First-principles data

formula; symmetry; system; functional; remark; E_f [eV]
WO₃; Cmcm, no. 63; neutral interstitial H atom, 32-atom host supercell, chemical potentials taken from the elemental phases; AM05; doubtful: it includes the strain energy of another functional's geometry; 2.58